{"compound": "TiNbMoZn", "space_group": "P4mm, no. 99", "method": "LDA", "density of states within about 0.2 eV of the Fermi level [states/eV per atom]": 0.812, "mean Fermi velocity [10⁵ m/s]": 3.010}
{"compound": "AlAsO4", "space_group": "P3121", "system": "+1.5% biaxial strain in the (0001) plane, other dimensions held", "method": "HSE06", "remark": "without LO-TO splitting", "top optical phonon [cm-1]": 1049}
{"compound": "Pb6ZnS2Se5", "space_group": "R3m", "method": "PBE0", "volume [Å³/atom]": 35.1}
{"compound": "Hg2Br3I", "space_group": "Cm", "system": "at 1 GPa", "method": "HSE06+D3", "computed smallest direct gap [eV]": 2.767}
{"compound": "Zn2CdSe3", "space_group": "Cmc21", "method": "HSE06", "computed band gap [eV]": 2.10}
{"compound": "MgZnO2", "space_group": "P3m1, no. 156", "method": "r2SCAN0", "computed band gap [eV]": 4.57, "measured": "Mg0.5Zn0.5O (alloy): band gap 4.5 eV (film)"}
{"compound": "Fr2AgGaF6", "space_group": "Fm-3m, no. 225", "system": "+1.5% biaxial strain in the (111) plane", "method": "PBEsol", "energy relative to the unstrained cell [meV/atom]": 1.658, "mean in-plane stress, positive in tension [GPa]": 1.001}
{"compound": "KNaMg2Bi2", "space_group": "P4mm", "method": "LDA (VWN)", "remark": "doubtful: the gap is so narrow that the bands may be crossed or inverted", "computed band gap [eV]": 0.14}